With HSE06, we obtain for a neutral Te antisite on the Ge site (site 1 of 5) in SnGe₇Te₈ in Pm (relative to the pure elements, supercell of 32 atoms) (remark: doubtful: it includes the strain energy of another functional's geometry) an energy of formation of 1.26 eV.
Calculations on a neutral Al antisite on the Au site (8-fold site) in Ca₂Au₃Zn₄Al in P4̄m2 (cell size N_atoms = 30) with r2SCAN yield an average outward relaxation of the first-neighbor shell around the defect of -0.004 Å and a maximum atomic displacement in the host lattice of 0.049 Å.
Calculations on Li substituting for Pd (8-fold site) in Sr2CaPd3Sb4 in C222 (1 in 9) with PBEsol yield a density of states within about 0.4 eV of the Fermi energy of 0.420 states/eV per atom.
Calculations on Ga₄Al₂N₃AsP₂ in R3 with SevenNet-l3i5 (machine-learned potential) yield a bulk modulus K of 77 GPa.
Calculations on a B dopant on a N site in Hf₃AlN in Cmcm (on 1 of 6 sublattice sites) with HSE06 yield a substitution energy of 2.50 eV.
Calculations on TiTaNi₂AlSi₃ in Pmm2 with r2SCAN yield a density of states within about 0.4 eV of the Fermi energy of 0.551 states/eV per atom, an isotropic shear modulus μ (Hill approximation) of 89.35 GPa, a VRH-averaged elastic modulus E of 228.2 GPa, a Poisson's ratio ν_H in the Hill approximation of 0.277, a longitudinal sound velocity v_l (polycrystalline) of 6.404 km s⁻¹ and a polycrystalline transverse sound velocity of 3.557 km s⁻¹.
Calculations on a B dopant on a Zn site in CdHg₂ZnTe₄ in P4̄2m (on 1 of 4 sublattice sites) with HSE06 (remark: doubtful: it includes the strain energy of another functional's geometry) yield a substitution energy of 3.39 eV.
Calculations on a vanadium dopant on a Ta site in TiTaMo₂ in P4/mmm (on 1 of 8 sublattice sites) with r2SCAN+SOC yield a density of states within about 0.4 eV of the Fermi energy of 1.170 states/eV per atom.
Calculations on La₂Cu₃Ga₆ (101̄0) in P6̄2m (6.6 Å thick layer) with HISS yield a WF of 3.10 eV.
With HSE06, we obtain for the neutral In vacancy (site 4 of 7) in In₇GaP₇As in Pm (relative to the pure elements, supercell of 32 atoms) (remark: doubtful: it includes the strain energy of another functional's geometry) an energy of formation of 4.45 eV.
Calculations on BaCuCrAs₂ (100) in I4̄m2 (8.1 Å thick layer) with MVS yield a net magnetic moment μ of 0.60 μB per atom.
With SG4, we obtain for neutral interstitial Sn in ZrTaSn₂S₈ in P2/m (cell size N_atoms = 24) a density of states within about 0.4 eV of the Fermi energy of 0.292 states/eV per atom.
With PBEsol, we obtain for the (100) surface of BaHAt in P4/nmm (9.4 Å film) an E_vac − E_VBM of 4.44 eV.
With MACE-MPA-0 (machine-learned potential), we obtain for MgPt₅Al₂ in I4/mmm (remark: without LO-TO splitting) a highest phonon wavenumber at q = 0 (without LO–TO splitting) of 309 cm⁻¹.
Calculations on a Nb dopant on a Sb site (site 2 of 2) in hexagonal GST147 (on 1 of 16 sublattice sites) with rVV10 yield a substitution energy of 0.36 eV.
With r2SCAN, we obtain for V12Ga2NiPd in Fm-3 a ρ_calc of 7.152 g/cc, an average nearest-neighbor distance ⟨d_NN⟩ of 2.410 Å, a unit cell dimension a of 9.475 Å, an average distance d_avg from Ni to the 12 nearest atoms of 2.591 Å and an average distance d_avg from Pd to the 12 nearest atoms of 2.689 Å.
Calculations on SrRhGa₃ in I4mm with r2SCAN yield a unit cell dimension a of 4.366 Å, a c of 10.59 Å, a ρ_calc of 6.575 g/cc, an average nearest-neighbor distance ⟨d_NN⟩ of 2.635 Å and a shortest interatomic contact of 2.463 Å.
Calculations on Rh₄Cu₅ in I4/mmm with r2SCAN yield a unit cell dimension a of 7.863 Å and a c of 3.675 Å.
Calculations on SrCaAg₂ (110) in P4/mmm (5.3 Å thick layer) with HSE06 yield a calculated band gap E_g of 0.00 eV.
With HSE03, we obtain for RhZn₂Al₆ (101̄0) in P6̄2m (18.4 Å thick layer) (remark: doubtful: it includes the strain energy of another functional's geometry) a surface energy γ of 0.84 J/m^2.
With LDA, we obtain for Zr₂BrCl₃I₄ in P1 (remark: doubtful: it includes the strain energy of another functional's geometry) a mixing energy relative to ZrBr₂I₂ and ZrCl₂I₂ in the C2/c structure of 0.650 meV per atom.
With r2SCAN+rVV10, we obtain for Ba2MgRuO6 in Fm-3m (remark: not the ground state) a density of states within about 0.4 eV of the Fermi energy of 0.328 states/eV per atom, a degree of spin polarisation around E_F of 95.95 % and a max. atomic spin moment m_s of 1.178 Bohr magnetons.
With r2SCAN, we obtain for TiRuSi in Pnma (remark: doubtful: the average over energy may be far from the value at the Fermi level itself, and can even change the other way) a density of states within about 0.4 eV of the Fermi energy of 0.442 states/eV per atom.
With r2SCAN, we obtain for a neutral Pd antisite on the Al site (4-fold site) in La₂Pd₄InAl₃ in C222 (relative to the pure elements, supercell of 30 atoms) an energy of formation of 0.21 eV.